With r2SCAN, we obtain for Ce on Si's site in diamond cubic Si (space group Fd-3m) (remark: the spin is unsure) an unpaired-spin count for q = +1 of 1, an unpaired-spin count for q = 0 of 2, an unpaired-spin count for q = -1 of 1, a m_loc(Ce), q = +1, PAW-sphere projection of 0.93 μB, a m_loc(Ce), q = 0, PAW-sphere projection of 1.03 μB and a m_loc(Ce), q = -1, PAW-sphere projection of 0.93 μB.

With r2SCAN, we obtain for a substitutional Si impurity at the Zr site in tetragonal ZrO₂ (zirconia) (space group P4₂/nmc, #137) (remark: a lower state may be missing) an unpaired-spin count for q = +4 of 0.0.

With r2SCAN, we obtain for a substitutional Ti impurity at the Al site in AlN (aluminum nitride) (remark: the spin is unsure) an unpaired-spin count for q = +1 of 0.0, an unpaired-spin count for q = 0 of 1, an unpaired-spin count for q = -1 of 2, a m_loc(Ti), q = 0, PAW-sphere projection of 0.84 μB and a m_loc(Ti), q = -1, PAW-sphere projection of 1.48 μB.

With r2SCAN, we obtain for the P interstitial in macedonite (lead titanate) (remark: the spin is unsure; a lower state may be missing) an unpaired-spin count for q = +5 of 0.0, an unpaired-spin count for q = +4 of 1, an unpaired-spin count for q = +3 of 0.0, an unpaired-spin count for q = -1 of 0.0 and a m_loc(P), q = +4, PAW-sphere projection of 0.20 μB.

With r2SCAN, we obtain for Mo on Al's site in GaAl7N8 (space group Cm) (an ordered alloy, on the 4b site with 4 N neighbours at a mean 1.89 Å) (remark: the spin is unsure) an unpaired-spin count for q = +3 of 0.0, an unpaired-spin count for q = +2 of 1, an unpaired-spin count for q = +1 of 2, an unpaired-spin count for q = -2 of 5, a m_loc(Mo), q = +2, PAW-sphere projection of 0.80 μB and a m_loc(Mo), q = +1, PAW-sphere projection of 1.60 μB.

Calculations on interstitial B in AlSb (space group F-43m) with r²SCAN+rVV10 (remark: the spin is unsure; a lower state may be missing) yield an unpaired-spin count for q = 0 of 1, an unpaired-spin count for q = -1 of 0.0 and a m_loc(B), q = 0, PAW-sphere projection of 0.22 μB.

With r2SCAN, we obtain for a substitutional Ga impurity at the Cu site in cubic Cu₂O (cuprous oxide) (space group Pn-3m, #224) an unpaired-spin count for q = +2 of 0.0, an unpaired-spin count for q = +1 of 1, an unpaired-spin count for q = 0 of 0.0 and a m_loc(Ga), q = +1, PAW-sphere projection of 0.13 μB.

Calculations on the Ru interstitial in 4H-silicon carbide (space group P6₃mc, #186) with r2SCAN (remark: the spin is unsure; a lower state may be missing) yield an unpaired-spin count for q = +2 of 0.0, an unpaired-spin count for q = +1 of 1, an unpaired-spin count for q = 0 of 0.0, an unpaired-spin count for q = -1 of 1, an unpaired-spin count for q = -2 of 0.0 and a m_loc(Ru), q = +1, PAW-sphere projection of 0.47 μB.